Computed values

In15SnBi4 (P4/mmm, no. 123); r2SCAN+rVV10; interband part of Im ε(ω) at a photon energy of 3 eV 9.4; interband part of Im ε(ω) at a photon energy of 5 eV 1.7
V4FeRh4 (I4/mmm, no. 139); DFT (r2SCAN); dNN(V–Fe) 2.59 Å; dNN(V–Rh) 2.62 Å
CaNiSi2O6 (C2/c); r2SCAN+U; elastic constant C11 223 GPa; elastic constant C12 88.7 GPa; elastic constant C13 71.6 GPa; elastic constant C22 188 GPa; elastic constant C23 72.3 GPa; elastic constant C33 285 GPa
BaSrRh2Sn2 (P4mm, no. 99); DFT (r2SCAN); interband part of Im ε(ω) at a photon energy of 0.5 eV 22; interband part of Im ε(ω) at a photon energy of 0.75 eV 14; interband part of Im ε(ω) at a photon energy of 1 eV 10; interband part of Im ε(ω) at a photon energy of 1.25 eV 17; interband part of Im ε(ω) at a photon energy of 1.5 eV 23; interband part of Im ε(ω) at a photon energy of 2 eV 12
W2Ni8Pt (C2/m, no. 12); DFT (r2SCAN); elastic constant C46 -3.8 GPa
La2Mo2Ge2C (C2/m, no. 12); DFT (r2SCAN); La 5d partial density of states at the Fermi level per eV per La atom 0.25; La 4f partial density of states at the Fermi level per eV per La atom 0.040; Mo 4d partial density of states at the Fermi level per eV per Mo atom 0.54; Ge 4s partial density of states at the Fermi level per eV per Ge atom 0.009; Ge 4p partial density of states at the Fermi level per eV per Ge atom 0.072; C 2p partial density of states at the Fermi level per eV per C atom 0.043
LaPd4Cu2 (I4/mmm, no. 139); DFT (r2SCAN); (ρλ)_max (worst transport axis) 19.2 ×10⁻¹⁶ Ω m²
Sc2Ti4Ga3C3 (C2/c, no. 15); DFT (r2SCAN); (ρλ)_max (worst transport axis) 65.9 ×10⁻¹⁶ Ω m²